an extra Mo atom in amorphous Si2N2O (charge +1, mean over cells) was studied in r2SCAN+rVV10 on r2SCAN geometries (remark: not checked against measurements; a learned potential made the glass; the guest binds to a flaw of the glass in some cells; an electronic state is unsure), where its energy barrier to migrate 10 Å from the most stable site equals 3.34 eV.
The vacancy–vacancy complex (V_O–V_Hf) in hafnium(IV) silicate in I41/amd, no. 141 (lowest-energy configuration for each charge state) was studied in r2SCAN meta-GGA (remark: the supercell may bias an open shell's anisotropy; not checked against measurements), where its ∂E^f/∂ε_biax, (001) plane, tensile ε > 0, q = -3, EF = VBM equals -88 meV/%, its strain sensitivity of the defect formation energy under [100] uniaxial tensile stress, signed minimum over orientations (q = -3, Fermi level at VBM) equals -54 meV/% and its maximum strain derivative of the defect formation energy over orientations, uniaxial tension along [100], charge state -3, Fermi level at the VBM equals -30 meV/%.
An O atom (bonded to 1 Ga and 3 Zn; 3.07 Å from the defect) at an O vacancy (charge +2; the missing O was bonded to 4 Zn; nearest metals Zn at 2.2 Å, Zn at 2.3 Å, Zn at 2.5 Å, Zn at 2.6 Å and Zn at 2.7 Å) in a-InGaZnO (In:Ga:Zn = 1:3:6) was studied in HSE06 on r2SCAN geometries (remark: such values missed their lab check; a learned potential made the glass), where its NQCC C_Q for ¹⁷O equals 3.46 MHz.
gaseous Ta(NtBu)H (name: (tert-butylimido)hydridotantalum) was studied in ωB97M-V without VV10//ωB97X-D3(BJ) (remark: a ground state's spin is unsure; spin-contaminated; lacks the spin-orbit correction), where its dipole moment equals 1.00 D.